DFT-PBEsol gives Y substituting for Sc in C15 ScIr2 (space group Fd-3m) (1 in 8) a substitution energy of -0.18 eV.
HISS gives Lu3Ru2Ni (space group P4/mmm) a density of states N(E) averaged over approximately E_F ± 0.4 eV of 0.353 states/eV per atom.
DFT-PBEsol gives O substituting for N (site 1 of 2) in Hf8C3As2N3 (space group P-3m1) (16.7% O) a density of states N(E) averaged over approximately E_F ± 0.4 eV of 0.251 states/eV per atom.
CAM-B3LYP gives a neutral interstitial O atom (O_i) in half-Heusler BiNiGd (24-atom cell) a calculated largest eigenvalue gap in the neighborhood of the Fermi level of 2.335 eV, a calculated energy gap between occupied and unoccupied states of 2.335 eV, a net magnetic moment of the simulation cell (spin only) of 56 μB and a largest atomic spin magnetic moment of 7.069 μB.
r²SCAN+SOC gives Si substituting for Cu in Cu2SnTe3 (space group Cm) (1 in 10) (remark: doubtful: it includes the strain energy of another functional's geometry) a substitution energy of 2.12 eV.
DFT-r2SCAN gives SnZn2GeAs4 (space group C2, no. 5) an atomic volume of 23.9 Å^3/atom.
r²SCAN+SOC gives a Sn substitutional on Si (SnSi) in Rh2Si (space group Pnma, no. 62) (1 in 8) a density of states N(E) averaged over approximately E_F ± 0.4 eV of 0.646 states/eV per atom.
DFT-PBEsol gives a neutral vacancy on the F sublattice (VF) in HgFr2F6 (space group Fm-3m, no. 225) (36-atom cell) (remark: doubtful: the average over energy may be far from the value at the Fermi level itself, and can even change the other way) a density of states N(E) averaged over approximately E_F ± 0.4 eV of 0.634 states/eV per atom.
DFT-HSE06 predicts that KMnCl3 (space group P21/m) (remark: not the ground state) has a shortest interatomic contact of 2.338 angstrom.
DFT-r2SCAN gives SnCd2SiAs4 (space group I-4, no. 82) an atomic volume of 26.1 Å^3/atom.
DFT (LDA) gives a Sn substitutional on Ge (SnGe) in Y4Ge2N (space group I4/mmm, no. 139) (1 in 10) a density of states N(E) averaged over approximately E_F ± 0.4 eV of 0.619 states/eV per atom.
v2-sregTM gives a sheet of YSiTe3 (space group P-31m) (1 layer) a calculated E_gap of 1.14 eV.
r²SCAN+SOC predicts that a neutral vacancy on the Hf sublattice (VHf) (site 1 of 3) in ZnRu4Hf5 (space group P4/mmm, no. 123) (40-atom cell) has a density of states N(E) averaged over approximately E_F ± 0.4 eV of 0.322 states/eV per atom.
rVV10 gives an As substitutional on Hg (AsHg) in cinnabar (HgS) (space group P3221, no. 154) (16.7% As) a calculated energy gap between occupied and unoccupied states of 0.000 eV.
BLYP predicts that a neutral vacancy on the Bi sublattice (VBi) (next to 3 I, 2 S and 1 Te) in a sheet of Bi2STeI2 (36-atom cell) has a net magnetic moment of the simulation cell (spin only) of 1 μB and a largest atomic spin magnetic moment of 0.291 μB.
DFT-r2SCAN gives a neutral vacancy on the Te sublattice (VTe) in GaAg3Te4 (space group I-42m, no. 121) (32-atom cell) a mean radial shift ⟨Δr⟩ of the defect's first neighbours (negative if inward) of 0.693 angstrom and a displacement d_max of the most displaced host atom of 0.813 angstrom.
TM predicts that AcMoGeO6 (space group P312) has a density of states N(E) averaged over approximately E_F ± 0.4 eV of 0.247 states/eV per atom, a spin polarization ratio near the Fermi energy of 66.38 % and a largest atomic spin magnetic moment of 0.794 μB.
PET-OMAD-S (machine-learned potential) predicts that PdLa4PSe2 (space group P2/m, no. 10) has an E_form of -1.54 eV per atom.
TPSS predicts that IrRu2Si3 (space group P4/mmm, no. 123) has a density of states N(E) averaged over approximately E_F ± 0.4 eV of 0.542 states/eV per atom.
SevenNet-0 (machine-learned potential) gives W3MoGe2Si6 (space group C2/m) a Hill shear modulus of 55.20 GPa, an isotropic Young's modulus in the Voigt–Reuss–Hill (VRH) scheme of 151.4 GPa and a polycrystalline Poisson's ratio ν (Hill average) of 0.371.
DFT-r2SCAN gives Sb substituting for Bi (site 2 of 2) in RbKSn2Bi2 (space group P3m1) (1 in 8) a substitution energy of -0.23 eV.
DFT-r2SCAN predicts that a neutral interstitial O atom (O_i) in Au8Pd4Ca (space group C2/m, no. 12) (26-atom cell) has a displacement d_max of the most displaced host atom of 0.571 angstrom.
DFT-PBEsol gives Ta7Fe6 (space group R-3m) a density of states N(E) averaged over approximately E_F ± 0.4 eV of 1.055 states/eV per atom, a spin polarization ratio near the Fermi energy of -12.10 % and a largest atomic spin magnetic moment of 1.240 μB.
BEEF-vdW gives a neutral interstitial O atom (O_i) in Ga6N2PAs3 (space group P1, no. 1) (24-atom cell, from the pure elements) (remark: doubtful: it includes the strain energy of another functional's geometry) a defect formation enthalpy ΔH_f of -1.31 eV.
DFT-r2SCAN gives Au2Ag (space group Cmcm) an a-axis lattice constant of 4.136 angstrom, a b lattice parameter of 12.26 angstrom, a unit-cell edge length c of 4.125 angstrom, a calculated density of 15.93 g/cc, an average nearest-neighbour interatomic distance of 2.897 angstrom and a shortest interatomic contact of 2.888 angstrom.
DFT-r2SCAN predicts that LaY3Ru4Pb4Si4 (space group Cm) has a density of states N(E) averaged over approximately E_F ± 0.4 eV of 0.377 states/eV per atom and an E_mix (ref. LaRuPbSi and YRuPbSi, both P21/m) of 6.629 meV atom⁻¹.
DFT (LDA) predicts that the (100) surface of Fe8Al2Si (space group C2/m) (5.0 Å film) has a density of states N(E) averaged over approximately E_F ± 0.2 eV of 0.943 states/eV per atom, a spin polarization ratio near the Fermi energy of -50.78 % and a largest atomic spin magnetic moment of 2.327 μB.
DFT-PBEsol gives Cu8Ti (space group I4/mmm, no. 139) (remark: without LO-TO splitting) a highest-frequency Γ mode without LO–TO splitting of 270 cm^-1.
DFT (LDA) gives Mo13Ti13Si2C24 (space group P1, no. 1) (far pair) (remark: doubtful: the cells may differ in a second way, such as a distortion that only some of them made, so their differences needn't come from the stated change) a density of states N(E) averaged over approximately E_F ± 0.4 eV of 0.141 states/eV per atom.
SevenNet-0 (machine-learned potential) gives TaNbAgF12 (space group P1) (remark: doubtful: it includes the strain energy of another functional's geometry) an E_mix (ref. Ta2AgF12 and Nb2AgF12, both P-1) of 0.260 meV atom⁻¹.
DFT-r2SCAN gives a Sn substitutional on Al (SnAl) in AlGaNiRu (space group Pmmm, no. 47) (1 in 8) an a-axis lattice constant of 3.039 angstrom, a b lattice parameter of 4.117 angstrom, a unit-cell edge length c of 4.109 angstrom, a ⟨d_NN⟩ (dopant site, 8-fold coordination) of 2.602 angstrom and a per-atom volume change ΔV/V_0 of 1.903 %.
DFT-PBEsol gives a Ni substitutional on Zn (NiZn) in Ga3ZnRh4La2 (space group P-4m2, no. 115) (1 in 4) a substitution energy of 0.83 eV.